Calculated properties

With PBEsol+DMFT at 600 K with a fixed double counting, paramagnetic, we obtain for Ru4AlSi3 [I4/mmm] an E_g (DMFT, paramagnetic) of 0.0 eV, a DFT+DMFT mass enhancement factor of 1.08, a γ_DMFT per f.u. of 3.8 mJ/(mol K²), a largest DMFT instantaneous on-site magnetic moment (z component) of 1.38 Bohr magnetons and a maximum single-axis long-lived local moment of the paramagnetic phase from DMFT of 0.00 Bohr magnetons.